Computed values

crystal; symmetry; system; theory; remark; result
Cd2SeS; P3m1; Se on Cd's site, site 1b at 1/3 2/3 0.48; DD-RSH-CAM; further charges may be stable; "(+1/+2) CTL above the VBM 0.54 eV; (+1/+2) CTL below the CBM 1.72 eV; (0/+1) CTL above the VBM 0.92 eV; (0/+1) CTL below the CBM 1.34 eV; (-2/0) CTL above the VBM 1.96 eV; (-2/0) CTL below the CBM 0.30 eV"
Y3Au3Bi4; I-43d, No. 220; antisite Y on the Au sublattice; r2SCAN+rVV10 with HSE06 band edges; -; luminescence band width at 300 K for capture of an electron by the defect with charge +2 0.17 eV